Crystal  Symmetry  System  Method  Remark  m_e* [m_e]  expt.
MgZnSi2N4  Pc  +2.4% uniaxial strain along [010]  RPBE  -  0.33  -
AlB5N6  Amm2  at 4.5 GPa  DFT (LDA)  -  0.47  -
barium calcium zirconium oxide BaCaZr₂O₆  P4/mmm  under an applied pressure of 6 GPa  DFT-PBE  -  0.50  -
ZrSi₂O₆  C2  -  DFT-PBE  -  0.64  -
calcium cadmium beryllium sulfide CaCdBe₆S₈  P-42m  -  DFT-PBE  -  0.58  -
Cu2PbO2  C2/c  -  DFT-PBE  -  0.43  -
tin zirconium sulfide SnZrS₄  -  two-dimensional structure  DFT-PBEsol  -  0.72  -
GeIn3SbS7  P3m1  -  rVV10  -  0.40  -
Cd₃Zn₃SSe₅  P3m1  -  WC  -  0.09  -
CsSrCl3  Cmcm  +1.5% biaxial strain in the (100) plane, other dimensions held  DFT-PBEsol  -  0.41  -
tin tungsten oxide SnWO₅  Pmc2₁  -  DFT-PBEsol  -  1.28  -
YScGa4N6  Cm  -  DFT-PBE  -  0.42  -
Al₃As₂Sb  P3m1  +1.5% (10-10) biaxial strain  DFT (LDA)  -  0.10  -
Si₂CO₆  C222  -  DFT-PBE  -  0.54  -
WMo₃S₃Te₅  Pm  under an applied pressure of 4 GPa  vdW-DF  doubtful  0.76  -
lead zirconium oxide PbZrO₃  Amm2  under biaxial strain of -3% in the (001) plane, other dimensions fixed  vdW-DF  -  0.35  -
α-CsSO₂F  Pnma  -2% (001) biaxial strain  DFT-PBEsol  doubtful  3.22  -
Ga5AlP6  P3m1  -  DFT (LDA)  -  0.16  -
ZnGe₂O₅  Cmcm  -  DFT-PBEsol  -  0.24  -
SrC₂N₂S₂  C2/c  -  GLLB-SC  doubtful  1.98  -
calcium indium oxide Ca₂In₂O₅  Ima2  -  DFT-PBE  -  0.33  -
Cs₂Pb₂Cl₃Br₃  P-4m2  -  DFT-PBE  -  0.25  -
hafnium zirconium titanium oxide Hf₂ZrTiO₈  Cmm2  uniaxial strain ∥ [100]: -2%  MS2  doubtful  1.56  -
Ga₂AlSbAs₂  Imm2  -  DFT-PBEsol  -  0.04  -
In₂GaBAs₄  I-4  -  DFT-PBEsol  -  0.04  -
silver lithium beryllium sulfide AgLiBeS₂  I-4m2  -  DFT-PBEsol  -  0.20  -
molybdenum telluride MoTe₂  -  two-dimensional structure  MS2  doubtful  0.57  -
GeSiO₄  P2₁  under biaxial strain of -3.6% in the (100) plane, other dimensions fixed  TPSS  -  0.57  -
lithium gallium aluminum oxide Li₂GaAlO₄  C2/m  under biaxial strain of +2% in the (001) plane, other dimensions fixed  DFT-PBE  -  0.44  -
cubic perovskite BaTiO₃  -  uniaxial strain ∥ [110]: -3.6%  TPSS  -  0.58  BaTiO3 (P4mm): electron mass = 6.5 m_e (n-type)
SnO2  -  sheet, -1% uniaxial strain in its plane, at right angles to a shortest lattice vector  DFT-PBE  -  0.36  -
Tl₄GeSnF₁₂  P-3m1  -  DFT (LDA)  -  0.62  -